First-principles data

Formula; Case; Functional; Remark; Energy relative to AbA Bc stacking [meV per unit cell]; Interlayer spacing between the facing atomic planes [Å]
bilayer of boron phosphide on MoSSe (Se-Mo-S from the bottom) in AbA Ab stacking; stacking sequence read from the bottom up, capital letters denote anions, lattice-matched by strain; optB86b-vdW; "not checked against measurements; sensitive to the choice of valence shells"; 43.98; 3.570